Relaxed structures from a DFT study of O on As's site in Al2SbAs (P-4m2)

They can include metastable forms and reference structures, such as a clean host or a free molecule. Learned potentials proposed many of the starting structures, and made any amorphous part.

A periodic cell (Al24As11OSb12, charge +1), relaxed in HSE06:
48
Lattice="-4.1789 -8.3578 -5.9181 4.1789 -8.3578 5.9181 -8.3578 4.1789 5.9181" pbc="T T T"
Sb -4.086 -8.243 -5.756
As -6.106 -6.188 -2.931
Al -2.084 -4.341 -1.942
Al -6.278 -8.342 -1.678
Al -2.081 -12.689 -1.562
Al -6.32 -4.119 -1.507
Al -2.121 -9.061 -1.255
Sb -4.096 -4.22 -0.134
Sb -4.251 -8.387 0.011
Sb -8.35 -8.315 -0.048
Sb -8.455 -4.03 0.142
Al -4.143 -6.244 1.547
Al -4.255 -2.122 1.516
Al -0.104 -2.136 1.508
Al -4.191 -10.474 1.634
Al 0.031 -10.414 1.636
Al -8.353 -6.239 1.556
Al -0.033 -6.249 1.575
Al -8.771 -1.875 1.73
Al 0.396 -14.426 1.766
O -10.45 -1.505 2.627
As -10.484 -6.497 2.867
As -6.252 -6.241 2.895
As -6.438 -2.065 2.886
As -2.157 -2.102 2.918
As -6.28 -10.432 2.984
As -2.086 -10.424 2.983
As -2.098 -6.27 2.962
Al -6.269 -4.149 4.242
Al -6.269 -12.532 4.348
Al -6.251 -8.299 4.291
Al -2.091 -4.169 4.309
Al -6.263 0.004 4.277
Al 2.155 -8.352 4.412
Al -2.081 -8.349 4.35
Sb -8.435 -0.055 5.769
Sb -8.308 -8.314 5.934
Sb -4.199 -8.284 5.928
Sb 0.019 -8.337 5.936
Sb -8.325 -4.177 5.893
Sb 0 -4.184 5.924
Sb -4.192 -4.111 5.871
Al -4.131 -6.177 7.482
Al 0.106 -6.249 7.537
Al -4.159 -2.043 7.484
As -6.26 -2.165 8.846
As -6.201 -6.245 8.883
As -2.035 -6.235 8.872

A periodic cell (Al24As11OSb12, net moment 1 μB), relaxed in HSE06:
48
Lattice="-4.1789 -8.3578 -5.9181 4.1789 -8.3578 5.9181 -8.3578 4.1789 5.9181" pbc="T T T"
Sb -4.096 -8.263 -5.761
Al -3.747 -6.141 -4.078
As -2.129 -10.65 -3.008
As -6.109 -6.21 -2.915
Al -2.081 -4.299 -1.932
Al -2.157 -8.582 -1.674
Al -6.255 -8.35 -1.629
Al -2.071 -12.659 -1.546
Al -6.317 -4.132 -1.502
Sb -0.057 -8.375 -0.069
Sb -4.096 -4.224 -0.116
Sb -4.185 -8.4 -0.012
Sb -8.349 -8.335 -0.036
Sb -8.448 -4.054 0.15
Al -4.168 -6.277 1.542
Al -0.026 -6.287 1.546
Al -0.064 -2.152 1.525
Al -4.242 -2.13 1.534
Al -4.174 -10.462 1.614
Al 0.009 -10.418 1.594
Al -8.384 -6.264 1.577
Al -8.764 -1.915 1.778
O -10.424 -1.438 2.637
As -6.267 -6.251 2.915
As -6.422 -2.082 2.905
As -2.137 -2.104 2.929
As -6.269 -10.434 2.983
As -2.082 -10.438 2.984
As -2.1 -6.28 2.953
Al -6.261 -8.313 4.317
Al -6.3 -4.159 4.285
Al -2.088 -4.181 4.308
Al -6.265 -0.008 4.291
Al -6.268 -12.532 4.357
Al -2.084 -8.357 4.35
Al 2.155 -8.342 4.399
Sb -8.441 -0.056 5.778
Sb -4.192 -8.325 5.946
Sb 0.021 -8.348 5.939
Sb 0.001 -4.194 5.933
Sb -4.191 -4.132 5.879
Sb -8.309 -8.374 5.975
Al 0.106 -6.26 7.546
Al -4.135 -6.203 7.484
Al -4.162 -2.062 7.498
As -6.222 -6.227 8.86
As -2.037 -6.245 8.881
As -6.269 -2.146 8.851

A periodic cell (Al24As11OSb12, charge -1), relaxed in HSE06 with forces of up to 0.12 eV/Å left:
48
Lattice="-4.1789 -8.3578 -5.9181 4.1789 -8.3578 5.9181 -8.3578 4.1789 5.9181" pbc="T T T"
Sb -4.144 -8.268 -5.773
Al -3.426 -6.494 -3.714
As -2.15 -10.607 -2.942
As -6.117 -6.252 -2.934
Al -1.985 -4.216 -1.958
Al -2.443 -8.356 -1.895
Al -6.303 -8.333 -1.596
Al -2.016 -12.645 -1.482
Al -6.324 -4.187 -1.525
Sb -0.249 -8.369 -0.197
Sb -4.069 -4.256 -0.167
Sb -4.242 -8.448 0.042
Sb -8.385 -8.308 0.013
Sb 0.07 -12.772 0.213
Sb -8.445 -4.014 0.158
Al -0.041 -10.459 1.47
Al -4.199 -6.29 1.534
Al -0.038 -6.328 1.495
Al -4.189 -2.16 1.503
Al -0.04 -2.146 1.53
Al -8.421 -6.217 1.621
Al -4.204 -10.501 1.65
Al -8.585 -1.802 1.725
O -10.137 -1.306 2.633
As -2.101 -6.274 2.917
As 2.056 -6.293 2.94
As -6.289 -6.245 2.941
As -6.338 -2.069 2.901
As -2.124 -2.098 2.94
As -2.078 -10.474 2.967
As -6.291 -10.442 3.021
Al -2.052 -8.361 4.289
Al -2.095 -4.183 4.301
Al -6.374 -4.147 4.301
Al -6.262 0.01 4.293
Al -6.304 -12.549 4.388
Al -6.335 -8.315 4.367
Al 2.164 -8.339 4.363
Sb -8.424 -0.045 5.799
Sb 0.032 -8.363 5.916
Sb -4.154 -8.258 5.859
Sb -0.004 -4.223 5.944
Sb -4.221 -4.096 5.867
Al -4.15 -6.176 7.467
Al -4.186 -2.047 7.53
Al 0.107 -6.293 7.565
As -6.273 -6.181 8.783
As -2.053 -6.241 8.868

A periodic cell (Al24As11OSb12, charge +1), relaxed in DD-RSH-CAM with forces of up to 0.28 eV/Å left:
48
Lattice="-4.1789 -8.3578 -5.9181 4.1789 -8.3578 5.9181 -8.3578 4.1789 5.9181" pbc="T T T"
Sb -4.084 -8.24 -5.752
As -6.101 -6.187 -2.931
Al -2.084 -4.347 -1.947
Al -6.279 -8.341 -1.681
Al -2.08 -12.691 -1.563
Al -6.321 -4.119 -1.505
Al -2.122 -9.056 -1.262
Sb -4.093 -4.22 -0.137
Sb -4.253 -8.385 0.009
Sb -8.349 -8.314 -0.049
Sb -8.456 -4.025 0.146
Al -4.143 -6.243 1.547
Al -4.258 -2.123 1.516
Al -0.105 -2.137 1.507
Al -4.191 -10.473 1.634
Al 0.031 -10.413 1.637
Al -8.353 -6.237 1.556
Al -0.032 -6.248 1.576
Al -8.779 -1.875 1.737
Al 0.404 -14.426 1.773
O -10.45 -1.506 2.629
As -10.485 -6.499 2.865
As -6.252 -6.242 2.894
As -6.442 -2.066 2.884
As -2.159 -2.102 2.916
As -6.28 -10.433 2.985
As -2.086 -10.425 2.983
As -2.098 -6.27 2.963
Al -6.269 -4.148 4.238
Al -6.268 -12.533 4.348
Al -6.251 -8.299 4.291
Al -2.091 -4.168 4.308
Al -6.263 0.003 4.275
Al 2.157 -8.355 4.413
Al -2.082 -8.35 4.351
Sb -8.437 -0.056 5.766
Sb -8.308 -8.316 5.937
Sb -4.199 -8.287 5.931
Sb 0.019 -8.337 5.937
Sb -8.325 -4.173 5.891
Sb -0.001 -4.184 5.925
Sb -4.193 -4.11 5.871
Al -4.131 -6.177 7.483
Al 0.109 -6.249 7.539
Al -4.159 -2.042 7.485
As -6.26 -2.168 8.847
As -6.201 -6.248 8.884
As -2.033 -6.236 8.872

A periodic cell (Al24As11OSb12, net moment 1 μB), relaxed in DD-RSH-CAM with forces of up to 0.34 eV/Å left:
48
Lattice="-4.1789 -8.3578 -5.9181 4.1789 -8.3578 5.9181 -8.3578 4.1789 5.9181" pbc="T T T"
Sb -4.095 -8.259 -5.758
Al -3.74 -6.142 -4.07
As -2.13 -10.648 -3.01
As -6.105 -6.209 -2.916
Al -2.081 -4.306 -1.938
Al -2.157 -8.58 -1.677
Al -6.255 -8.349 -1.633
Al -2.071 -12.657 -1.546
Al -6.317 -4.133 -1.501
Sb -0.057 -8.373 -0.071
Sb -4.092 -4.224 -0.119
Sb -4.184 -8.398 -0.014
Sb -8.349 -8.335 -0.037
Sb -8.448 -4.048 0.153
Al -4.168 -6.275 1.541
Al -0.026 -6.285 1.547
Al -0.066 -2.152 1.523
Al -4.244 -2.132 1.535
Al -4.173 -10.462 1.615
Al 0.009 -10.418 1.594
Al -8.384 -6.262 1.575
Al -8.771 -1.915 1.786
O -10.424 -1.442 2.64
As -6.267 -6.251 2.914
As -6.425 -2.082 2.902
As -2.138 -2.104 2.928
As -6.268 -10.434 2.984
As -2.082 -10.438 2.985
As -2.1 -6.281 2.953
Al -6.26 -8.312 4.317
Al -6.3 -4.158 4.282
Al -2.088 -4.181 4.307
Al -6.266 -0.009 4.289
Al -6.267 -12.533 4.358
Al -2.084 -8.358 4.35
Al 2.157 -8.345 4.399
Sb -8.443 -0.056 5.775
Sb -4.191 -8.329 5.949
Sb 0.022 -8.348 5.939
Sb 0 -4.195 5.933
Sb -4.192 -4.131 5.879
Sb -8.309 -8.378 5.977
Al 0.108 -6.261 7.548
Al -4.135 -6.204 7.485
Al -4.162 -2.061 7.499
As -6.222 -6.23 8.861
As -2.037 -6.245 8.881
As -6.268 -2.147 8.853

A periodic cell (Al24As11OSb12, charge -1), relaxed in DD-RSH-CAM with forces of up to 0.39 eV/Å left:
48
Lattice="-4.1789 -8.3578 -5.9181 4.1789 -8.3578 5.9181 -8.3578 4.1789 5.9181" pbc="T T T"
Sb -4.146 -8.262 -5.768
Al -3.423 -6.488 -3.713
As -2.151 -10.606 -2.942
As -6.111 -6.25 -2.937
Al -1.985 -4.222 -1.965
Al -2.439 -8.354 -1.897
Al -6.303 -8.333 -1.598
Al -2.015 -12.645 -1.482
Al -6.323 -4.188 -1.524
Sb -0.251 -8.37 -0.197
Sb -4.064 -4.257 -0.17
Sb -4.24 -8.448 0.041
Sb -8.385 -8.306 0.013
Sb 0.069 -12.776 0.215
Sb -8.445 -4.009 0.16
Al -0.042 -10.461 1.47
Al -4.199 -6.289 1.534
Al -0.037 -6.328 1.496
Al -4.192 -2.162 1.503
Al -0.041 -2.146 1.53
Al -8.421 -6.214 1.621
Al -4.203 -10.502 1.652
Al -8.593 -1.801 1.731
O -10.139 -1.308 2.633
As -2.101 -6.274 2.917
As 2.056 -6.294 2.941
As -6.289 -6.245 2.94
As -6.341 -2.069 2.9
As -2.125 -2.097 2.939
As -2.077 -10.475 2.968
As -6.291 -10.442 3.023
Al -2.052 -8.361 4.288
Al -2.095 -4.183 4.299
Al -6.375 -4.147 4.3
Al -6.263 0.009 4.291
Al -6.304 -12.549 4.389
Al -6.336 -8.314 4.367
Al 2.165 -8.341 4.362
Sb -8.427 -0.046 5.797
Sb 0.032 -8.364 5.916
Sb -4.154 -8.26 5.861
Sb -0.005 -4.223 5.944
Sb -4.223 -4.094 5.867
Al -4.149 -6.175 7.467
Al -4.185 -2.046 7.531
Al 0.109 -6.294 7.566
As -6.273 -6.184 8.782
As -2.052 -6.241 8.867
